InAlTe3 (#36)
functional: MACE-MPA-0+D3(BJ) (machine-learned potential)
formation energy per atom: -0.30 eV atom⁻¹

In2Ga2PSb3 (#166)
functional: r²SCAN+SOC
remark: doubtful: it includes the strain energy of another functional's geometry
formation energy per atom: -0.01 eV atom⁻¹